Computed values

When N on O's site near the interface of Al2O3 on Al0.25Ga0.75N(0001) (1.0 Å into the amorphous Al2O3 from interface 1, the Ga face, (0001), of Al0.25Ga0.75N against Al2O3, at a site bonded to 2 Al + 1 Ga) is calculated with HSE06 (remark: one site in one model; this method missed its lab check), the isotropic N-14 hyperfine coupling of the atom with the most spin (charge state +3) is 29.4 MHz.
We ran HSE06 on an Al vacancy near the interface of pseudomorphic Al0.5Ga0.5N on GaN(0001) (1.6 Å into the Al0.5Ga0.5N from interface 1, the Ga face, (0001), of GaN against Al0.5Ga0.5N, at a site bonded to 4 N) (remark: one site in one model; this method missed its lab check) and found that its isotropic N-14 hyperfine coupling of the atom with the most spin (charge state 0) is 12.9 MHz.
When an Al vacancy near the Si<sub>3</sub>N<sub>4</sub>/Al<sub>0.25</sub>Ga<sub>0.75</sub>N interface, polar faces of Al<sub>0.25</sub>Ga<sub>0.75</sub>N (3.2 Å into the Al<sub>0.25</sub>Ga<sub>0.75</sub>N from interface 1, the metal face, (0001), of Al<sub>0.25</sub>Ga<sub>0.75</sub>N against Si<sub>3</sub>N<sub>4</sub>, site bonded to 4 N) is calculated with HSE06 (remark: one site in one model; this method missed its lab check), the isotropic N-14 hyperfine coupling of the atom with the most spin (charge state 0) is 12.1 MHz.
We ran HSE06 on nitrogen on the oxygen site near the interface of a-Al<sub>2</sub>O<sub>3</sub> on a-InGaZn<sub>4</sub>O<sub>7</sub> (within a-Al<sub>2</sub>O<sub>3</sub>, 5.2 Å beyond interface 1, first shell of 3 Al) (remark: one site in one model; this method missed its lab check) and found that its isotropic N-14 hyperfine coupling of the atom with the most spin (charge state 0) is 24.3 MHz.
When nitrogen on the oxygen site near the interface of a-Al<sub>2</sub>O<sub>3</sub> on a-InGaZnO<sub>4</sub> (within a-Al<sub>2</sub>O<sub>3</sub>, 1.4 Å beyond interface 2, first shell of 3 Al) is calculated with HSE06 (remark: one site in one model; this method missed its lab check), the isotropic N-14 hyperfine coupling of the atom with the most spin (charge state 0) is 19.4 MHz.
We ran HSE06 on a Ga vacancy near the interface of SiO2 on the polar faces of Al0.25Ga0.75N (5.8 Å into the Al0.25Ga0.75N from interface 1, the metal face, (0001), of Al0.25Ga0.75N against SiO2, at a site bonded to 4 N) (remark: one site in one model; the defect moves or rebonds away from this site; this method missed its lab check) and found that its isotropic N-14 hyperfine coupling of the atom with the most spin (charge state +4) is 28.5 MHz.
We ran HSE06 on V_Ga near the interface of pseudomorphic Al<sub>0.25</sub>Ga<sub>0.75</sub>N on GaN(0001) (interface 1 (Ga-polar (0001) GaN vs Al<sub>0.25</sub>Ga<sub>0.75</sub>N), 1.6 Å into Al<sub>0.25</sub>Ga<sub>0.75</sub>N, 4 N nearest neighbours) (remark: one site in one model; this method missed its lab check) and found that its isotropic N-14 hyperfine coupling of the atom with the most spin (charge state 0) is 13.0 MHz.
When interstitial O near the Al<sub>2</sub>O<sub>3</sub>/GaN(0001) interface (3.2 Å into the GaN from interface 1, the Ga face, (0001), of GaN against Al2O3, bonded to 4 Ga at charge +2, bonded to 2 Ga + 1 N at charge 0) is calculated with HSE06 (remark: one site in one model; the defect moves or rebonds away from this site; this method missed its lab check), the isotropic N-14 hyperfine coupling of the atom with the most spin (charge state +1) is 29.4 MHz.
We ran HSE06 on N on O's site with added H near the interface of amorphous HfO2 on amorphous In2O3 (2.3 Å into the amorphous In2O3 from interface 1) (remark: one site in one model; the passivant doesn't stay bonded at the defect; its depth differs with its charge; this method missed its lab check) and found that its isotropic N-14 hyperfine coupling of the atom with the most spin (charge state +1) is 25.0 MHz.
When the Ga_Si substitutional defect near the Si<sub>3</sub>N<sub>4</sub>/GaN interface, polar-face model (a-Si<sub>3</sub>N<sub>4</sub>/GaN(0001) Ga-face, interface 1, 4.0 Å into the a-Si<sub>3</sub>N<sub>4</sub>, site bonded to 4 N) is calculated with HSE06 (remark: one site in one model; this method missed its lab check), the isotropic N-14 hyperfine coupling of the atom with the most spin (charge state 0) is 25.2 MHz.
We ran HSE06 on an O vacancy with added NH near the interface of amorphous HfO2 on amorphous InGa3Zn2O8 (0.2 Å into the amorphous HfO2 from interface 1) (remark: one site in one model; the passivant doesn't stay bonded at the defect; this method missed its lab check) and found that its isotropic N-14 hyperfine coupling of the atom with the most spin (charge state +4) is 18.9 MHz.
When an O vacancy with 2 N in place of 2 O beside it near the interface of amorphous Al2O3 on monolayer MoS2 (distance from interface 1 into the amorphous Al<sub>2</sub>O<sub>3</sub>: 1.5 Å) is calculated with HSE06+D3(BJ) (remark: one site in one model; this method missed its lab check), the isotropic N-14 hyperfine coupling of the atom with the most spin (charge state +1) is 21.9 MHz.